First-principles data

We ran r2SCAN+rVV10 on SnSeS (space group P2_1/c, No. 14) and found that its bulk elastic modulus is 14 GPa.
When Mn13Fe3 (space group Amm2) is calculated with r2SCAN, the equilibrium crystal shape (ECS) elongation is 1.01, the ECS flatness is 1.03, the weighted surface energy of the Wulff shape is 1.771 J m⁻², the formation energy of a 5 nm nanoparticle is 0.233 eV atom⁻¹ and the sphericity Ψ of the equilibrium particle shape is 0.95.
When Mn3GaAl2 (space group Cmmm) is calculated with r2SCAN, the bulk elastic modulus is 100 GPa.
We ran HSE06 on MgSn(BO3)2 (space group R-3, No. 148) and found that its magnetization M is 0.0 μB/atom.